Simulation summary

At the r²SCAN level, the (110) intermetallic ZrTi2Mn surface [No. 123] (4.2 Å thick film) shows a work function φ of 3.90 eV.

At the r²SCAN level, the (11-20) intermetallic PtAuAg2 surface [No. 166] (4.2 Å thick film) shows a work function φ of 4.67 eV.

According to AM05, the (110) surface of La4YGa5 [P4/mmm] (5.2 Å film) has a work function φ of 2.18 eV.

At the HSE06 level, the (010) intermetallic Ta5Co surface [No. 65] (19.9 Å thick film) shows a work function φ of 4.75 eV.